First-principles data

## ordered Cd₀.₅Zn₀.₅Te in No. 115
PBEsol results
density: 5.854 g/cm³
mean distance to the nearest neighbour: 2.678 Å
lattice constant a: 4.415 Å
lattice constant c: 6.302 Å
mean distance from the Te site to its 4 nearest neighbours: 2.714 Å

## CdSiMoO6 in P312
PBE results
volume: 11.6 Å³ per atom